Calculated properties

compound	symmetry	theory	remark	highest zone-center phonon frequency [cm-1]
BeHgCuS₃	Imm2	MACE-MPA-0 (machine-learned potential)	without LO-TO splitting	493